First-principles data

Ag4AlGa3Te8 [P1] by PBEsol => calculated electronic band gap 0.44 eV
orthorhombic Cs2PbTe2 [Ibam], +1.2% biaxial strain parallel to (001) by HSE06 => calculated electronic band gap 2.08 eV
rhombohedral CrGaIrRu [R3m], uniaxial strain ε = -1% along [1-100] by HSEsol (remark: doubtful) => calculated electronic band gap 0.26 eV
monoclinic HKSe [P21/m], in the RbHSe lattice by HSE06 => calculated electronic band gap 3.46 eV
orthorhombic ordered GeS0.75Se0.25 [Pmm2] by TASK => calculated electronic band gap 0.90 eV
Ni2CuIn2 [P-3m1], -1.5% biaxial strain in the (0001) plane by PBEsol+DMFT => calculated electronic band gap 0.00 eV
tetragonal Ba6O2PbSc [P4/mmm], P4/mmm configuration, 67% heteroatomic pairs by r2SCAN => calculated electronic band gap 0.00 eV
CsRbSnI6 [I-4m2] by HSE06 => calculated electronic band gap 0.65 eV
CrBi4Te7 [C2/m], -1.6% biaxial strain in the (010) plane by r2SCAN => calculated electronic band gap 0.00 eV
triclinic ordered SnS1.5Se0.5 [P-1] by TM => calculated electronic band gap 0.96 eV
monoclinic ordered In0.3Ga0.1Al0.6As0.6Sb0.4 [C2], +2% strain along the [100] axis, no transverse cell relaxation by HSE06 => calculated electronic band gap 1.25 eV
trigonal Pt3SSe4Te [P3m1] by vdW-DF-C09 => calculated electronic band gap 0.00 eV
trigonal GaHf2Ni4Zn [P-3m1], uniaxial strain ε = +0.8% along [1-100] by mBEEF => calculated electronic band gap 0.00 eV
monoclinic CGeSi2 [Cm], -0.75% biaxial strain parallel to (001) by r2SCAN => calculated electronic band gap 0.00 eV
trigonal Ge3S2Te4 [P3m1], external pressure of 4 GPa by N12-SX => calculated electronic band gap 0.00 eV
hexagonal B6Lu2Mg [P6/mmm], P6/mmm configuration, 33% heteroatomic pairs by WC => calculated electronic band gap 0.00 eV